First-principles data

When a neutral Si-on-Mg antisite (site 1 of 2) in Mg2SnSiN4 (I-4) (32-atom cell, from the pure elements) is calculated with r2SCAN (remark: doubtful: it includes the strain energy of another functional's geometry), the formation enthalpy is 4.94 eV.
When Ba2LaTaO6 (C2/m, no. 12) is calculated with PBE, the ΔH_f is -3.07 eV per atom.
We ran PBE on a (110) slab of Hf2PtCu (P4/mmm, no. 123) (film 7.0 angstroms in thickness) and found that its density of states within about 0.2 eV of the Fermi energy is 1.103 states/eV per atom.
When the (110) surface of NbAs (I41md) (7.3 Å film) is calculated with r2SCAN (remark: doubtful: it includes the strain energy of another functional's geometry), the E_surf is 1.96 J/m^2.
When Zn2InAlGa2O8 (Cm, no. 8) is calculated with MACE-MPA-0+D3(BJ) (machine-learned potential), the volume per atom is 11.1 A^3/atom.
We ran EAM (force field) on a (101) slab of PtAu (P4/mmm, no. 123) (film 3.7 angstroms in thickness) and found that its E_surf is 1.16 J/m^2.
We ran PBE on a (11-20) slab of NiCu2Al4 (R3m, no. 160) (film 5.5 angstroms in thickness) and found that its E_surf is 1.17 J/m^2.
When a (100) slab of orthorhombic PdSe2 (Pbca, no. 61) (film 6.3 angstroms in thickness) is calculated with PBE, the E_surf is 0.19 J/m^2.